DFT results

Task: estimate the rev-vdW-DF2 result for the step in which adsorbed CH2NC(CH3)NC and adsorbed O react to give adsorbed CHNC(CH3)NC and adsorbed OH on Ru(0001) (remark: this method missed its lab check).
Answer: ΔE‡ from the separately adsorbed reactants 1.30 eV

Q: What does optB88-vdW//rev-vdW-DF2 give for the step in which adsorbed MoO2Cl2 and adsorbed Si react to give adsorbed MoO2Cl and adsorbed SiCl on Mo(110) (remark: the same calculation in rev-vdW-DF2 missed its lab check; only an estimate, as no saddle converged)?
A: The ΔE‡ from the separately adsorbed reactants is 1.42 eV.

Q: What does rev-vdW-DF2 give for the surface reaction hfac(ads) + NH3(ads) → Hhfac(ads) + NH2(ads) on Rh(211) (Hhfac: hexafluoroacetylacetone (enol), hfac: hexafluoroacetylacetonate) (remark: this method missed its lab check; a lower minimum lies just before the saddle)?
A: The ΔE‡ from the separately adsorbed reactants is 0.95 eV.